Formula & Space group & System & Theory & Remark & Result \\
\hline
Zn₂Au₂Ti & Cmcm & neutral Ti-on-Au antisite (TiAu) (next to 2 Au, 2 Ti and 8 Zn), 30-atom cell & r²SCAN & - & N(E) within ~0.4 eV of EF 0.551 states/eV per atom \\
Ti2TaMoS8 & Imm2 & - & rVV10 & - & N(E) within ~0.4 eV of EF 0.443 states/eV per atom \\
Pd₂B & Pnnm & Li at the Pd position (LiPd), 1 in 16 & PBEsol & - & N(E) within ~0.4 eV of EF 0.261 states/eV per atom \\
MoNb₃S₇Se & R3m & neutral S vacancy (VS) (site 7 of 7), 36-atom cell & optB88-vdW & - & N(E) within ~0.4 eV of EF 0.511 states/eV per atom \\
Sc₄Se₃S & Cmmm & - & PBEsol & - & N(E) within ~0.4 eV of EF 0.499 states/eV per atom \\
SnTiMg₂ & P4/mmm & neutral N interstitial defect (Nᵢ), 32-atom cell & OFR2 & - & N(E) within ~0.4 eV of EF 0.675 states/eV per atom \\
AlGa₄Pd & I4/mcm & - & PBEsol & doubtful & N(E) within ~0.4 eV of EF 0.264 states/eV per atom \\
Ti3AlC & R-3m & Re substituting for Al, 1 in 7 & r2SCAN+SOC & - & N(E) within ~0.4 eV of EF 0.563 states/eV per atom \\
orthorhombic CuSrO₂ & - & Re at the Cu position (ReCu), 1 in 8 & r2SCAN+D3(BJ) & - & N(E) within ~0.4 eV of EF 0.131 states/eV per atom; spin polarization near the Fermi level -9.88 %; total spin moment ms of the cell 2.026 μ_B; maximum site-projected spin moment 0.512 μ_B \\
MoTaZr₂C₄ & P1 & Ti at the Ta position (TiTa), 1 in 4 & BLYP & doubtful: the cells may differ in a second way, such as a distortion that only some of them made, so their differences needn't come from the stated change & N(E) within ~0.4 eV of EF 0.348 states/eV per atom \\
NbLaSi₃ & P6₃/mmc & - & HISS & - & N(E) within ~0.4 eV of EF 0.312 states/eV per atom \\
Ga₁₂PdY₄ & Im-3m & Sc at the Y position (ScY), 25% Sc & HSE06 & - & N(E) within ~0.4 eV of EF 0.223 states/eV per atom \\